Calculated properties

With BEEF-vdW on rescaled rev-vdW-DF2 geometries, we obtain for the Si-terminated ZrSi₂(021) slab with W substituted at one Si site 5.3 Å below the surface (axes c < a < b, W relaxes off the site) (remark: the same calculation in rev-vdW-DF2 missed its lab check on pure metals) a formation energy of substitutional W on the Si site (referenced to the elemental solids) of 3.16 eV.
With RPBE on rescaled rev-vdW-DF2 geometries, we obtain for Ge in place of one Pd atom 2.3 Å below the Pd(111) surface (remark: the same calculation in rev-vdW-DF2 missed its lab check on pure metals) a formation energy of substitutional Ge on the Pd site (referenced to the elemental solids) of -1.68 eV and a solute segregation energy (zero at the corresponding site 4.5 Å deep, negative where this site is more stable) of -0.05 eV.
Calculations on Al in place of one Rh atom 0.7 Å below the stepped Rh(211) surface with r²SCAN+rVV10 on rescaled rev-vdW-DF2 geometries (remark: the same calculation in rev-vdW-DF2 missed its lab check on pure metals; the slab may have a lower magnetic state) yield a formation energy of substitutional Al on the Rh site (referenced to the elemental solids) of -2.43 eV and a solute segregation energy (zero at the corresponding site 4.5 Å deep, negative where this site is more stable) of -0.68 eV.
Calculations on TiAl(110) (γ phase, Al termination) with N on one top-plane Al site (indexed on the four-atom unit cell, N moves off-site on relaxation) with RPBE on rescaled rev-vdW-DF2 geometries (remark: the same calculation in rev-vdW-DF2 missed its lab check on pure metals) yield a substitutional impurity formation energy (μ_N set by gaseous NH₃ minus 3/2 H₂, μ_Al by bulk solid Al) of 0.83 eV and a solute segregation energy (zero at the corresponding site 5.5 Å deep, negative where this site is more stable) of -0.36 eV.
Calculations on substitutional Ru at a top-layer Al site of the Al-terminated Al₃Ta(110) surface with BEEF-vdW on rescaled rev-vdW-DF2 geometries (remark: the same calculation in rev-vdW-DF2 missed its lab check on pure metals) yield a formation energy of substitutional Ru on the Al site (referenced to the elemental solids) of 0.88 eV and a solute segregation energy (zero at the corresponding site 5.3 Å deep, negative where this site is more stable) of 0.19 eV.
With BEEF-vdW on rescaled rev-vdW-DF2 geometries, we obtain for substitutional F on one Si site 4.4 Å below the Si-terminated (112) surface of tetragonal MoSi₂ (remark: the same calculation in rev-vdW-DF2 missed its lab check on pure metals) a F-for-Si substitutional energy with μ(F) = E(HF, gas) − ½E(H₂, gas) and μ(Si) = E(solid Si) per atom of 3.55 eV.
With rev-vdW-DF2, we obtain for substitutional C at the Si site 2.6 Å below the Si/Ti-terminated Ti₅Si₃(0001) surface (remark: this method missed its lab check on pure metals) a substitution energy E_subst with CH₄ gas minus 2 H₂ as the C source and solid Si as the Si sink of 2.76 eV and a solute segregation energy (zero at the corresponding site 5.1 Å deep, negative where this site is more stable) of -0.08 eV.
With RPBE on rescaled rev-vdW-DF2 geometries, we obtain for chlorine substituting for a single rhodium atom 3.3 Å beneath the silicon-terminated (011) surface of RhSi in the MnP structure (lattice parameters b < a < c, Cl moves off the lattice site on relaxation) (remark: the same calculation in rev-vdW-DF2 missed its lab check on pure metals; a whole plane shifted sideways, so it may depend on the slab's size) a Cl-for-Rh substitutional energy with μ(Cl) = E(HCl, gas) − ½E(H₂, gas) and μ(Rh) = E(solid Rh) per atom of 4.93 eV.